Crystal, Symmetry, Method, 450 nm reflectance [%], 550 nm reflectance [%], 633 nm reflectance [%], 650 nm reflectance [%]
Y2Ni3RhAs4, P-4m2, r2SCAN, 47, 51, 52, 52
LaTcSi, P4/nmm, r2SCAN, 39, 44, 44, 44